Computed values

crystal & space group & system & functional & result \\
\hline
monoclinic Sc2InAlN4 & C2/m & [100], [010] shear strain component = +3% & PBE & nearest-neighbor distance averaged over all atoms 2.156 Å; shortest Sc–neighbor distance in the first coordination shell 2.165 Å; longest Sc bond length in the first coordination shell 2.333 Å \\
trigonal HfGeSn3S5Se5 & P3m1 & - & HSE06 & calculated electronic band gap 0.7 eV \\